Calculated properties

| crystal | symmetry | functional | result |
|---|---|---|---|
| Zn2Ag2Ba3Sb4 | P-3m1 | r2SCAN+rVV10 | Ba 5d contribution to N(EF) in states per eV per Ba atom 0.022; Ag 4d contribution to N(EF) in states per eV per Ag atom 0.023; Zn 3d contribution to N(EF) in states per eV per Zn atom 0.001; Sb 5s contribution to N(EF) in states per eV per Sb atom 0.002; Sb 5p contribution to N(EF) in states per eV per Sb atom 0.080 |
| Fe11CrSi4 | R-3m | DFT-r2SCAN | Cr 3d contribution to N(EF) in states per eV per Cr atom 0.69; Fe 3d contribution to N(EF) in states per eV per Fe atom 0.68; Si 3p contribution to N(EF) in states per eV per Si atom 0.19 |
| Sc3Mg2Rh | Cmmm | DFT-r2SCAN | Sc 3d contribution to N(EF) in states per eV per Sc atom 0.76; Rh 4d contribution to N(EF) in states per eV per Rh atom 0.36 |
| ReThB4 | Cmmm | DFT-r2SCAN | Th 6d contribution to N(EF) in states per eV per Th atom 0.14; Th 5f contribution to N(EF) in states per eV per Th atom 0.20; Re 5d contribution to N(EF) in states per eV per Re atom 0.60; B 2p contribution to N(EF) in states per eV per B atom 0.063 |
| Al2AuPd8 | C2/m | DFT-r2SCAN | Pd 4d contribution to N(EF) in states per eV per Pd atom 0.38; Au 5d contribution to N(EF) in states per eV per Au atom 0.14; Al 3p contribution to N(EF) in states per eV per Al atom 0.27 |
| Zn3CuRb2F12 | P2_1/m | DFT-r2SCAN | Cu 3d contribution to N(EF) in states per eV per Cu atom 0.24; Zn 3d contribution to N(EF) in states per eV per Zn atom 0.46; F 2p contribution to N(EF) in states per eV per F atom 0.25 |
| ZrHfCa2P4 | P2/m | DFT-r2SCAN | Ca 3d contribution to N(EF) in states per eV per Ca atom 0.071; Hf 5d contribution to N(EF) in states per eV per Hf atom 0.13; Zr 4d contribution to N(EF) in states per eV per Zr atom 0.17; P 3p contribution to N(EF) in states per eV per P atom 0.096 |
| GaMg4Ge3 | Pmm2 | DFT-r2SCAN | Ga 4s contribution to N(EF) in states per eV per Ga atom 0.077; Ga 4p contribution to N(EF) in states per eV per Ga atom 0.33; Ge 4s contribution to N(EF) in states per eV per Ge atom 0.062; Ge 4p contribution to N(EF) in states per eV per Ge atom 0.35 |